PET-OMat-S (machine-learned potential) run on Cs2NaTiBr6 (Fm-3m) finished: V/N = 35 Å³/atom
DFT (r2SCAN) run on Sc4 Y1 (I4/mmm) finished: V/N = 27 Å³/atom
DFT (PBEsol) run on Al1 Co2 Ti2 (P4/mbm) finished: V/N = 13 Å³/atom
DFT (PBEsol) run on Br3 Cl1 Mg1 Rb2 (Immm) finished: V/N = 32 Å³/atom
DFT (r2SCAN) run on Ge3 Sc1 (P63/mmc) finished: V/N = 18 Å³/atom
DFT (r2SCAN) run on MgRuCoSi (F-43m) finished: V/N = 12 Å³/atom
PET-OMat-S (machine-learned potential) run on Co2 Ge3 Rh1 Sc3 (Amm2) finished: V/N = 16 Å³/atom
DFT (PBEsol) run on Fe3Co2 (I4/mmm) finished: V/N = 11 Å³/atom
DFT (r2SCAN) run on As1 B8 P6 Sb1 (Amm2) finished: V/N = 13 Å³/atom
DFT (r2SCAN) run on Ti6TaMoCu4 (I4/mmm) finished: V/N = 15 Å³/atom
DFT (PBEsol) run on Co2 Ir1 Ti3 (P4/mmm) finished: V/N = 13 Å³/atom
PET-OMAD-S (machine-learned potential) run on Al2 Au1 Cu1 Se4 (I-4) finished: V/N = 23 Å³/atom